Computed values

At the RPBE on rescaled r²SCAN geometries level, interstitial Ar (Ar_i) in RuAl (No. 221) (preferred site, Ar with 4 Al and 4 Ru as neighbors, referenced to gas-phase Ar) (remark: not checked against measurements; the small cell strains the interstitial, raising its energy) shows an E_sol (no ZPE) of 11.61 eV and an impurity solution energy after r2SCAN zero-point correction of 11.67 eV.
At the PBEsol on HSE06 geometries level, the F–H complex (F_i–H_i) in quartz (SiO2) (No. 154) (charge +1, spin 1/2, about C1 symmetry, nucleus: O with 2 Si at 1.62 Å, 2.86 Å from the atom with the most spin) (remark: HSE06, which gave the structure, may spread the hole too far) shows a ¹⁷O A_iso of -4.91 MHz, a ¹⁷O anisotropic HFCC A_aniso (A∥ = A_iso + 2A_aniso) of -4.32 MHz, a ¹⁷O quadrupolar coupling constant CQ of -5.03 MHz and a net unpaired spin inside the atomic Voronoi polyhedron of 0.026 electrons.
At the rev-vdW-DF2 level, an ordered monolayer of the sulfonic acid C6H6O3S (R-SO3H → RSO3* + H*, R = phenyl, H* on a surface anion) on clean Cu2O(111) surface (areal density 4.84 nm⁻², 3-molecule supercell) (remark: this kind of calculation missed its lab check; such changes were mostly too negative; a non-stoichiometric surface may be more stable; not every molecule is bonded to the surface; protons moved, so the layer isn't quite the equation's product; includes a rearrangement of the surface) shows a work function shift ΔΦ on coating (vacuum-level step, excluding band bending) of -2.10 eV.
At the r²SCAN with HSE06 band edges level, H substituting for O (HO) in ZrO2 (No. 137) (remark: the host's gap may be too narrow; the carriers probably lie mostly on the host's atoms; this method missed its lab check) shows a charge-state transition level (3+/+) referenced to the VBM of 3.18 eV, a charge-state transition level (3+/+) under the CBM of 2.53 eV, a charge-state transition level (+/-) referenced to the VBM of 5.07 eV and a charge-state transition level (+/-) under the CBM of 0.63 eV.
According to r²SCAN+rVV10//rev-vdW-DF2, the reaction Ir(CH3C(O)CHC(CH2)O)(CO)2* → Ir(CO)2* + CH3C(O)CHC(CH2)O* on Al/Ir-terminated IrAl(110) (remark: the same calculation in rev-vdW-DF2 missed its lab check) has a transition-state energy relative to the adsorbed reactant of 1.07 eV.
According to ωB97M-V//ωB97X-D3(BJ), the gas-phase dissociation RuCpCl(CO)⁻ → RuCp(CO) + Cl⁻ (remark: not checked against measurements) has an energy of dissociation at 0 K of 2.22 eV.
At the r²SCAN + Boltzmann transport level, hcp Ru(10-10) surface with a single N adatom per surface supercell (termination with the outermost layer 0.78 Å above the one beneath it, 92 Å² surface supercell) (remark: this method missed its lab check) shows a complement of the specularity parameter, 1 - p (0 for specular scattering) of 0.726, a one surface's contribution to (ρ − ρ0)d in a thick film, averaged over all current directions of 4.91 μΩ cm nm, a dρ/d(1/t) per surface in the thick-film limit, J ∥ [1-210] of 6.30 μΩ cm nm, a dρ/d(1/t) per surface in the thick-film limit, J ∥ [0001] of 3.52 μΩ cm nm, a defect cross-section for diffuse scattering of 25.1 Å² and a Δ(ρd) at 1 defect/nm², relative to the clean surface of 1.70 μΩ cm nm.
According to B2GP-PLYP-D3(BJ)//ωB97X-D3(BJ), the gas-phase dissociative ionization e⁻ + Ru(acac)2(CO)2 → Ru(acac)(CO)2⁺ + acac + 2 e⁻ (acac: acetylacetonato) (remark: not checked against measurements) has a thermochemical threshold Eth(0 K) of 10.95 eV.
According to HSE06, a normal Si-Si linkage near the interface of Si-lattice-matched strained Si0.75Ge0.25(001) with SiO2 (1.4 Å deep in Si0.75Ge0.25 from interface 1, site coordinated by 1 O and 3 Si) (remark: one site in one model) has a net magnetic moment (spin only) in charge state +2 of 0.00 μ_B and a nearest Si–Si spacing across the vacancy for q = +2 of 3.06 Å.
According to r²SCAN on r²SCAN+rVV10 geometries, a C atom (in C2H5; bonded to 3 H and C) of reacted GaEt3 (split into C4H10Ga (on Co) and C2H5 (on Co)) on clean Co(0001) surface (1.19 nm⁻² coverage) (remark: other products may be lower) has a ground-state partial charge on C from Bader analysis of -0.02 e, a Bader atomic charge q(C) in the core-hole final state, hole charge counted of -1.11 e and an increase in the adsorbate's Bader electron population with the core hole (an overestimate of the charge transfer) of 0.57.
According to transition-state theory on optB88-vdW//r²SCAN+rVV10, the reaction Hf(NMe2)4 → C8H23HfN4* + H* (by C-H scission; Hf(NMe2)4 = tetrakis(dimethylamido)hafnium) at a full inhibitor layer of acetic acid (bound by AcOH → C2H3O2* + ½ H2; 7.4 per nm²), less one molecule per cell, on bare W(110) (1.48 nm² cell, gas at 10 Pa) (remark: not checked against measurements; with estimated vibrations) has an Arrhenius activation energy of the reaction from the adsorbed state at 250 °C of 2.06 eV, a decadic logarithm of the rate coefficient in s⁻¹ for reaction out of the adsorbed state at 250 °C of -11.4 and a log10 of the reaction probability per impingement at T = 250 °C of -24.8.
At the LAK on r²SCAN geometries level, an O atom (bonded to 1 In, 1 Ga and 2 Zn; 3.43 Å from the defect) at an O vacancy holding one H (charge +1; as H on metal; the missing O was bonded to 1 Ga and 3 Zn; nearest metals Zn at 1.8 Å, Zn at 1.9 Å, Zn at 2.6 Å, Ga at 3.0 Å and In at 3.4 Å) in amorphous InGaZnO4 (remark: such values missed their lab check; a learned potential made the glass; the sign means little, as η is near 1) shows a ¹⁷O quadrupolar coupling constant C_Q of 1.76 MHz.
At the r²SCAN+rVV10//rev-vdW-DF2 level, ZnI_ads → Zn_ads + I_ads on the (110) surface of molybdenum (remark: this method puts whole depositions too far uphill; a bond is so stretched that an adsorbate may be little more than its pieces) shows a reaction energy for separately adsorbed reactants and products of -0.28 eV.
According to PBEsol on rescaled r²SCAN geometries, F migration by the interstitial mechanism in TaN (P-6m2) (remark: not checked against measurements; a lower path may have been missed) has a migration energy for three-dimensional diffusion excluding zero-point energy of 4.40 eV and a 3D diffusion barrier with r2SCAN zero-point correction of 4.36 eV.
At the PBEsol level, zinc blende GaN with Mg on 4.17% of the cation sites and Nb on 2.08% of the cation sites (stress-free, one quasi-random Ga45Mg2NbN48 cell) (remark: not checked against measurements) shows an a-axis lattice parameter of 4.514 Å.
According to ωB97X-D3(BJ), gaseous BiCl2 (name: bismuth dichloride) has a distance from the bismuth centre to a ligand chlorine atom of 2.414 Å and a Cl–Bi–Cl angle of 98 °.
At the ωB97M-V//ωB97X-D3(BJ) level, the gas-phase dissociation SeCl(NHMe)⁻ (in loosely held pieces) → SeCl + NHMe⁻ (remark: not checked against measurements) shows an energy of dissociation at 0 K of 3.91 eV.
At the PBEsol on HSE06 geometries level, Cu substituting for Hf (CuHf) in m-HfO2 (charge -1, spin 1, about C1 symmetry, nucleus: Hf with 7 O at 2.04 to 2.24 Å, 3.08 Å from the atom with the most spin) (remark: hardly checked against measurements for such a metal; the ground state is unsure; the isotropic part lacks core polarization) shows an isotropic hyperfine coupling constant of ¹⁷⁷Hf of -4.33 MHz and a ¹⁷⁷Hf anisotropic hyperfine parameter b (A∥ = a + 2b) of 0.28 MHz.
At the r²SCAN + Boltzmann transport level, Li2AuGa (No. 216) (remark: this method missed its lab check) shows a phonon contribution to the electrical resistivity at 295 K of 8.52 uOhm cm, a phonon contribution to the electrical resistivity at 373 K of 11.0 uOhm cm and a phonon contribution to the electrical resistivity at 673 K of 20.4 uOhm cm.
At the r²SCAN on r²SCAN+rVV10 geometries level, a Hf atom (bonded to 4 O, and to O of the surface) of intact adsorbed Hf(OMe)4 on Si(100)-(2×1), with one OH and one H on each dimer, and every OH on the same side of the row (coverage 0.85 per nm²) shows a ground-state partial charge on Hf from Bader analysis of 2.59 e, a Bader atomic charge q(Hf) in the core-hole final state, hole charge counted of 2.73 e and an increase in the adsorbate's Bader electron population with the core hole (an overestimate of the charge transfer) of 0.15.
At the B3LYP-D4/C-PCM with no outer waters level, [In(C2H4NO2)(OH)(H2O)3]+ (solvent: water) (distorted octahedral, singlet, ligand bound by 1 amine N and 1 carboxyl O; ligand, in any protonation state: glycinate) shows an In–O_carboxyl bond distance of 2.172 Å, an In–N(amine) bond length of 2.262 Å, an In–OH bond length of 2.051 Å, a shortest In–OH2 bond length of 2.270 Å and a longest In–OH2 bond length of 2.295 Å.
At the r²SCAN+rVV10 level, bis(ethylcyclopentadienyl)ruthenium adsorbed on a full inhibitor layer of pyridine (bound by pyridine → C5H4N* + ½ H2; 4.5 per nm²) on clean TiN(100) (1.78 nm² of surface per supercell) shows a closest Ru···H contact, Ru of the molecule to H of an inhibitor of 2.99 Å, a height of the precursor's Ru relative to the undisturbed layer's topmost non-H atom of 3.1 Å and a net Bader charge of the adsorbed molecule of 0.02 e.
According to TASK, the Si-O• defect near the SiO2/Si(111) interface in interface model 2 (a-SiO2 side of interface 2, d = 0.7 Å) (remark: one site in one model; shallow levels aren't counted) has a stable charge state q for EF = EV (Si) of 0.00 e and a thermodynamically stable charge state for EF at the Si CBM of -1 e.
According to ωB97X-D3(BJ), gaseous Cu(CO)2 (name: dicarbonylcopper) has a distance from the copper centre to a ligand carbon atom of 1.819 Å and a C–Cu–C angle of 180 °.